Compound, Theory, Remark, log10 of the desorption rate constant in s⁻¹ at 200 °C, log10 of the desorption rate constant in s⁻¹ at 300 °C, log10 of the desorption rate constant in s⁻¹ at 400 °C
Al(CH2CHCH2)I2 adsorbed on Al/Ni-terminated NiAl(110), detailed balance with unit sticking on r2SCAN+rVV10//rev-vdW-DF2, "the same calculation in rev-vdW-DF2 missed its lab check on binding energies; a bond is so stretched that an adsorbate may be little more than its pieces; some starts fell apart, so it may be short-lived", -8.6, -4.0, -0.7
CH3Cl adsorbed on Ni(111), detailed balance with unit sticking on rev-vdW-DF2, this method missed its lab check on binding energies, 10.4, 11.1, 11.6
Al(C₂H₅)F₂ on Al-terminated RuAl(100), detailed balance with unit sticking on rev-vdW-DF2, this method missed its lab check on binding energies, -7.6, -3.1, 0.0
I* on Al-terminated Al₃Ta(110) (* = surface-bound atom), detailed balance with unit sticking on r2SCAN+rVV10//rev-vdW-DF2, the same calculation in rev-vdW-DF2 missed its lab check on binding energies, -16.7, -11.4, -7.7
O₂* on the Ni-terminated δ-Ni₂Si(100) surface (axes b < a < c), detailed balance with unit sticking on optB88-vdW//rev-vdW-DF2, "the same calculation in rev-vdW-DF2 missed its lab check on binding energies; some starts fell apart, so it may be short-lived", -3.0, 0.3, 2.6
CH₂CO(ads) on Mo(110), detailed balance with unit sticking on r2SCAN+rVV10//rev-vdW-DF2, the same calculation in rev-vdW-DF2 missed its lab check on binding energies, -14.2, -8.6, -4.7
NH₃ on the Ru/Si-terminated CsCl-type RuSi(110) surface, detailed balance with unit sticking on RPBE//rev-vdW-DF2, the same calculation in rev-vdW-DF2 missed its lab check on binding energies, 10.9, 11.6, 12.1
SiClF3 adsorbed on Si-terminated C49-TiSi2(021) (axes a < c < b), detailed balance with unit sticking on optB88-vdW//rev-vdW-DF2, the same calculation in rev-vdW-DF2 missed its lab check on binding energies, 12.8, 13.2, 13.4
RuO4 adsorbed on Ru(10-11), detailed balance with unit sticking on RPBE//rev-vdW-DF2, "the same calculation in rev-vdW-DF2 missed its lab check on binding energies; some starts fell apart, so it may be short-lived", -29.3, -21.3, -15.7
Al(CH₃)₂Cl adsorbed on the Al/Co termination of CoAl(110), detailed balance with unit sticking on r2SCAN+rVV10//rev-vdW-DF2, "the same calculation in rev-vdW-DF2 missed its lab check on binding energies; some starts fell apart, so it may be short-lived; the slab's lower magnetic state isn't used", -0.4, 2.7, 4.8
AlH3(N(CH3)3) adsorbed on Al-terminated θ-CuAl2(001), detailed balance with unit sticking on optB88-vdW//rev-vdW-DF2, the same calculation in rev-vdW-DF2 missed its lab check on binding energies, 0.2, 3.2, 5.3
CH₄(ads) on the mixed Ni–Si termination of NiSi(010) (unit cell edges b < a < c), detailed balance with unit sticking on r2SCAN+rVV10//rev-vdW-DF2, the same calculation in rev-vdW-DF2 missed its lab check on binding energies, 11.2, 11.3, 11.3
CH₃C(CH₃)NC(CH₃)O(ads) on Cu(111), detailed balance with unit sticking on rev-vdW-DF2, this method missed its lab check on binding energies, 11.4, 12.8, 13.8
AlH₂Br on Al-terminated Al₃Ti(110), detailed balance with unit sticking on optB88-vdW//rev-vdW-DF2, the same calculation in rev-vdW-DF2 missed its lab check on binding energies, -2.3, 1.1, 3.4
SiI₃CH₃/t-WSi₂(112) (Si-terminated), detailed balance with unit sticking on r2SCAN+rVV10//rev-vdW-DF2, the same calculation in rev-vdW-DF2 missed its lab check on binding energies, 9.5, 10.8, 11.6
IrF₆(ads) on Ir(111), detailed balance with unit sticking on optB88-vdW//rev-vdW-DF2, the same calculation in rev-vdW-DF2 missed its lab check on binding energies, -10.2, -5.7, -2.6
CH₃F on Si-terminated CoSi₂(111), detailed balance with unit sticking on optB88-vdW//rev-vdW-DF2, the same calculation in rev-vdW-DF2 missed its lab check on binding energies, 11.9, 12.1, 12.2
SiH₃Br/t-MoSi₂(112) (Si-terminated), detailed balance with unit sticking on optB88-vdW//rev-vdW-DF2, the same calculation in rev-vdW-DF2 missed its lab check on binding energies, 11.0, 11.7, 12.1
Al(C₂H₅)₃ adsorbed on the Al/Sc termination of Al₃Sc(111), detailed balance with unit sticking on r2SCAN+rVV10//rev-vdW-DF2, the same calculation in rev-vdW-DF2 missed its lab check on binding energies, 3.1, 5.7, 7.5
PH₃(ads) on Rh(211), detailed balance with unit sticking on optB88-vdW//rev-vdW-DF2, the same calculation in rev-vdW-DF2 missed its lab check on binding energies, -1.9, 1.1, 3.1
MoO₂Cl on Si-terminated Mo₅Si₃(110), detailed balance with unit sticking on rev-vdW-DF2, this method missed its lab check on binding energies, -23.6, -16.1, -10.9
ScCp3 adsorbed on Sc/Si-terminated ScSi(010) (axes c < a < b), detailed balance with unit sticking on rev-vdW-DF2, this method missed its lab check on binding energies, 0.9, 3.7, 5.7
RhF₄ adsorbed on the Al/Rh termination of RhAl(110), detailed balance with unit sticking on RPBE//rev-vdW-DF2, the same calculation in rev-vdW-DF2 missed its lab check on binding energies, -36.1, -26.6, -20.0
"SiH₂Br₂(ads) on HfSi(210) (Si-term., b < c < a)", detailed balance with unit sticking on RPBE//rev-vdW-DF2, "the same calculation in rev-vdW-DF2 missed its lab check on binding energies; some starts fell apart, so it may be short-lived", 8.0, 9.5, 10.5